Computed values

4H-SZn, Ga incorporated on the Zn sublattice (Ga_Zn) (site 1 of 2), 25% Ga by SCAN → calculated width of the largest electronic gap close to EF 1.223 eV, calculated highest occupied to lowest unoccupied eigenvalue gap 0.000 eV [measured: undoped SZn (4H, P63mc): band gap = 3.85 eV]